Computed values

## gas-phase electron-impact dissociative ionization e + NiF₂ → NiF⁺ + F + 2e
PBE0-D3(BJ)//ωB97X-D3(BJ) results
remark: not checked against measurements
thermochemical threshold at 0 K: 14.19 eV

## hexagonal Os in P6₃/mmc, #194, substrate-free layer, 1.78 nm thick, parallel to the (11-20) plane, [0001] transport, 13 ML slab, 300 K
PBEsol on rescaled r²SCAN geometries results
remark: not checked against measurements; the relaxation wasn't fully converged; functionals differ widely on its moments
ballistic electrical conductance per unit transverse length: 22.4 G₀/nm
specific ballistic conductance Gb/A: 0.979 ×10¹⁵ S/m²
ballistic conductance per unit area normalised by its bulk value: 0.678
ratio of electrical conductivity to that of the bulk for a common constant relaxation time: 0.396

## wurtzite Ga₀.₇₅Sc₀.₂₅N with 16.7% Lu on the cation sublattice, stress-free, Ga₂₈Sc₁₂Lu₈N₄₈ SQS supercell, one configuration, monodomain
DFT-LDA results
remark: the same calculation in r2SCAN+rVV10 missed its lab check
piezoelectric coefficient d33: 28.7 pm/V
piezoelectric coefficient d31: -10.6 pm/V
piezoelectric coefficient d15: -3.5 pm/V
thin-film piezoelectric coefficient d33,f along c, substrate-clamped: 13.47 pm/V

## decomposition of adsorbed SiH₃Br to adsorbed SiH₃ and adsorbed Br on the silicon-terminated (10-11) face of hexagonal MoSi₂
harmonic transition-state theory on r²SCAN+rVV10//rev-vdW-DF2 results
remark: the same calculation in rev-vdW-DF2 missed its lab check on barriers; the saddle is mainly another motion than the bond's breaking; further bonds break past the saddle
log10 of the rate constant of the forward reaction in s⁻¹ at 200 °C: 9.7
log10 of the rate constant of the forward reaction in s⁻¹ at 300 °C: 10.1
log10 of the rate constant of the forward reaction in s⁻¹ at 400 °C: 10.3
log10 γ at 300 °C, γ = reaction probability per gas-surface collision: -2.1

## the transition state of the gas-phase abstraction MoH2Cp2 + CH3 → MoHCp2 + CH4, doublet path
ωB97X-D3(BJ) results
Mo-H distance (breaking bond): 1.70 Å
Mayer bond order of the scissile molybdenum–hydrogen bond: 0.74
length of the developing carbon–hydrogen bond: 1.98 Å
Mayer's bond order for the nascent carbon-hydrogen bond: 0.17

## near-interface interstitial H atom in the Al₂SiO₅-on-GaN(0001) stack, 5.1 Å into the GaN from interface 2, the N face, (000-1), of GaN against Al2SiO5, bonded to 1 Ga + 1 N at charge +1, bonded to 3 Ga at charge -1
TASK results
remark: one site in one model; shallow levels aren't counted
preferred charge state in the p-type limit (Fermi level at the GaN VBM): 1 e
stable charge state for the Fermi level at the GaN conduction band minimum: -1 e

## two-atom system of uncharged B and Cr in free space, lowest unrestricted SCF solution located
scalar-relativistic r²SCAN results
remark: spin-contaminated, so the true ground state's may differ
number of excess majority-spin electrons at a distance of 1.5 Å: 3

## bulk solid phase of LaF₃ in P-3c1, etch reaction LaF3(s) + CH3OH(g) → LaF2(OCH3)(g) + HF(g)
RPBE//r²SCAN+rVV10 results
remark: only r2SCAN+rVV10 has a lab check's verdict
overall ΔE per removed atom: 3.03 eV

## perovskite-type SrTiO₃ in which zirconium replaces 1 of the titanium atoms in 4 formula units, (001) film biaxially strained by +3%, space group P1, axes apc ≤ bpc, single-domain state at 0 K, mechanically clamped
r²SCAN+rVV10 with PBEsol's Born charges and ε∞ results
remark: this method missed its lab check; a very soft mode makes the permittivity uncertain normal to the film; for one orientation of the dopants; the cell is polar, so this may be a frozen ferroelectric's response; its symmetry isn't settled; omits the quantum motion that keeps real SrTiO3 non-polar
lowest principal static dielectric constant: 40.9
principal static dielectric constant ε2 (ε1 ≤ ε2 ≤ ε3): 61.8
static relative permittivity εr (maximum principal value): 344

## gaseous N2O
PBE0-D3(BJ) results
dipole moment (magnitude): 0.03 D
HOMO energy: -9.84 eV
calculated energy gap between the HOMO and LUMO: 9.53 eV
zero-point energy (ZPE): 30.2 kJ/mol
S°(298 K): 219 J/(mol K)

## rearranged OH-terminated amorphous Al₂O₃ with 3.6 OH/nm² replaced by Br, reaction OH(surface) + 1/2 Br2(g) → Br(surface) + 1/2 O2(g) + 1/2 H2(g), 1.11 nm² slab cell
rev-vdW-DF2//r²SCAN+rVV10 results
remark: not checked against measurements; a rebuilt layer, which a real surface needn't reach; one patch of a glass that a learned potential made
average reaction energy from zero to this coverage: 1.90 eV

## tetragonal (P42/nmc) HfO2 with Yb on 18.8% of the cation sites and compensating vacancies on 4.69% of the O sites, stress-free, one quasi-random Hf26Yb6O61 cell
hybrid DFT (HSE06) results
remark: the same calculation in r2SCAN+rVV10 missed its lab check; the tetragonal cell is distorted, and is tetragonal only on average; nearer to cubic than to tetragonal
mean static relative permittivity at constant strain: 27.5
minimum principal static dielectric constant (clamped, constant strain): 23.3
intermediate principal static dielectric constant (strain-clamped): 28.2
largest principal static dielectric constant at fixed strain: 31.1

## lone Pd atom on otherwise adsorbate-free θ-TaN(0001) with Ta as the outermost layer
rev-vdW-DF2 results
remark: the same calculation in r2SCAN+rVV10 missed its lab check on metal adatoms
atomic adsorption energy with respect to the isolated atom (negative means binding): -5.080 eV

## the reaction CH3N(CH3)CH2CN(CH2)CH3* → CH3N(CH2)CCH2* + N(CH3)2* on Si-terminated NiSi2(111)
rev-vdW-DF2 results
C-N bond length in the transition state (breaking bond): 2.24 Å
magnitude of the imaginary frequency at the transition state in the rigid-slab approximation: 173 cm^-1
total net Bader charge of the adsorbed species in the TS geometry: -1.74 e
zero-point vibrational energy correction to the forward reaction barrier: -0.11 eV

## 2-atom tantalum nucleus on the clean TiN(100) surface, energetically best arrangement flat on the substrate
r²SCAN+rVV10 results
remark: the program warned about an electronic state
smallest Ta-Ta separation within the cluster: 2.41 Å
minimum distance to surface N atoms: 1.98 Å
cluster net charge from Bader analysis: 0.24 e
total Hirshfeld spin moment of the cluster: 0.4 Bohr magnetons
cluster/support interaction energy with the isolated cluster kept at its adsorbed geometry (positive for attraction): 7.15 eV

## complexation of aqueous [WO₂(OH)₂(H₂O)₂] by C₆H₆O to form [WO₂(C₆H₅O)(OH)(H₂O)₂] with loss of H₂O, ligand, in any protonation state: phenolate
PBE0-D3(BJ)/SMD//B3LYP-D4 with 12 explicit outer waters results
remark: not checked against measurements, and ωB97M-V/SMD's mean absolute error on binding constants is 1.8 log units
decimal logarithm of the equilibrium constant K at 25 °C: 1.2

## gas-phase dissociative ionization e⁻ + ZnMe(SiMe3) → Zn(SiMe3) + CH3⁺ + 2 e⁻
ωB97M-V//ωB97X-D3(BJ) results
remark: not checked against measurements
thermochemical threshold at 0 K: 12.75 eV

## gas-phase dissociation B(vinyl) → B + C2H3
ωB97M-V//ωB97X-D3(BJ) results
remark: not checked against measurements
bond dissociation energy D_0: 4.35 eV

## an interstitial O2 molecule in amorphous In-Ga-Zn oxide (In:Ga:Zn = 1:2:1), at a site beside a void where it rests at charge 0 as a triplet O2 molecule, with O bonded to no metal, and O bonded to no metal
DFT (r2SCAN) results
remark: a learned potential made the glass; not checked against measurements, and a related check on crystals missed; one site in one model
(0/−1) CTL below the CBM: 0.52 eV

## homogeneous gas-phase silylation step TiCl₄ + SiH₄ → Ti(SiH₃)Cl₃ + HCl
ωB97X-D3(BJ) results
entropy of the singlet transition state relative to the separated reactants at 298 K and 1 bar: -126.9 J/(mol K)
ZPE contribution to ΔH‡ relative to the separated reactants on the singlet surface: -2.3 kJ/mol

## cleavage of the CFBr₂–F bond in gas-phase CF₂Br₂
r²SCAN-D4//ωB97X-D3(BJ) results
remark: not checked against measurements
bond dissociation energy D_0: 4.71 eV

## gaseous Nb(NtBu)(OMe)3
PBE0-D3(BJ) results
distance from the central Nb to the ligand N atom: 1.751 Å
distance from the central Nb to the ligand O atom: 1.898 Å
IAO atomic charge at the Nb center: 1.58 e
atoms-in-molecules (AIM) charge of the central Nb atom: 2.61 e

## gaseous CH3CHNC(CH3)NC(CH2)CH3, 10 Pa diluted in 100 Pa N₂
unimolecular rate theory on CCSD(T)//PBE0-D3(BJ) results
remark: the same calculation in ωB97M-V missed its lab check on main-group rates; faster routes may be missing
log10 of an upper bound on the summed rates of all one-step unimolecular decomposition channels in s⁻¹ at 100 °C: -25.3
log10 of an upper bound on the summed rates of all one-step unimolecular decomposition channels in s⁻¹ at 200 °C: -15.7
log10 of an upper bound on the summed rates of all one-step unimolecular decomposition channels in s⁻¹ at 300 °C: -9.4
log10 of an upper bound on the summed rates of all one-step unimolecular decomposition channels in s⁻¹ at 400 °C: -5.0
temperature where the upper bound to the summed rate of one-step unimolecular decomposition pathways equals 0.01 s⁻¹: 490 °C

## the gas-phase insertion WOF4 + SiH2 → WO(SiH2F)F3
PW6B95-D3(BJ)//ωB97X-D3(BJ) results
remark: the same calculation in ωB97M-V missed its lab check on transition metals' reaction enthalpies
enthalpy change of the reaction at 298 K: -226.2 kJ/mol

## amorphous Si₃N₄ with 4.3 NH₂ and 4.3 NH per 100 Å² of surface, bis(cyclopentadienyl)ruthenium adsorbed, A = 1.16 nm², P = 10 Pa
transition-state theory on ωB97M-V//r²SCAN+rVV10 results
remark: not checked against measurements; one patch of a glass that a learned potential made; the slab has a lower form
log10 of the equilibrium fractional coverage of the molecular (non-dissociated) precursor state at 250 °C, ignoring its reactions: -4.8

## amorphous In-Ga-Zn oxide (In:Ga:Zn = 2:2:1), O atom (bonded to 3 In and 1 Ga at 2.02 to 2.20 Å), defect-free, quenched sample 5
r²SCAN with semicore states results
remark: such values missed their lab check; a learned potential made the glass
¹⁷O NMR quadrupolar coupling parameter C_Q: -2.51 MHz

## hexagonal MoP in P-6m2, #187, suspended 1.21 nm diameter [2-1-10]-oriented nanowire, 26-atom Mo₁₃P₁₃ repeat unit, axial transport at 300 K
PBEsol on rescaled r²SCAN geometries results
remark: not checked against measurements; functionals differ widely on its moments; the k-mesh may miscount a channel
ballistic conductance: 7.86 G₀
specific ballistic conductance Gb/A: 0.533 ×10¹⁵ S/m²
ballistic conductance per unit area normalised by its bulk value: 0.849
ratio of electrical conductivity to that of the bulk for a common constant relaxation time: 0.271
ratio of majority-spin to total ballistic conductance: 46 %

## α-cristobalite SiO₂ (101) with silanol number αOH = 4.9 nm⁻² (single silanols), B atom (in BClH2N; bonded to N and Cl, and to O of the surface) of the adsorbed product of the step O-BCl2* + NH3 → O-BCl(NH2)* + HCl (earlier: BCl3 binds at O-H and loses Cl as HCl), surface coverage 0.61 nm⁻²
r²SCAN+rVV10 results
remark: the product may have lower forms
bond distance R(B–N): 1.40 Å
bond distance R(B–Cl): 1.79 Å
length of the B-O bond to the substrate: 1.34 Å
perpendicular height above the outermost heavy atom of the adsorbate-free substrate: 0.8 Å

## SiI₃ on Si-terminated tetragonal WSi₂(112)
rev-vdW-DF2 results
net Bader charge of the adsorbate: -0.26 e
work-function difference between the surface with and without the adsorbate, one adsorbate per 1.24 nm²: 0.25 eV
highest harmonic vibrational frequency of the adsorbate: 372 cm^-1

## an N dangling bond (backed by two Ga and one Al) near the interface of Si3N4 on the polar faces of Al0.25Ga0.75N, 0.8 Å into the Al0.25Ga0.75N from interface 2, the N face, (000-1), of Al0.25Ga0.75N against Si3N4, total charge 0, reaction: N• + H2 → N-H + H
HISS results
remark: one path at one site in one model; the released atom ends up bonded, not free; not checked against measurements
ΔE = E_final − E_initial: -0.47 eV

## Si(100)-(2×1), with one H on each dimer atom, C atom (in C3H7Cl2Si; bonded to 3 H and C) of the adsorbed product of the step Si-H* + Si(nPr)Cl3 → Si-Si(nPr)Cl2* + HCl, coverage 0.85 per nm²
HSE06 ΔSCF on r²SCAN+rVV10 geometries results
remark: not checked against measurements; the product may have lower forms
core-level C 1s binding-energy shift (relative to C bonded to 3 H and C in gaseous Si(nPr)Cl3): -1.46 eV

## two-atom system of uncharged V and Bi in free space, lowest electronic state found, relative to the separated-atom limit
scalar-relativistic MP2 results
remark: not checked against measurements; lacks spin-orbit coupling, which matters here; less sure, as one determinant describes the pair poorly
interatomic potential at 1.4 Å: 38.66 eV
interatomic potential at 2.4 Å: -0.688 eV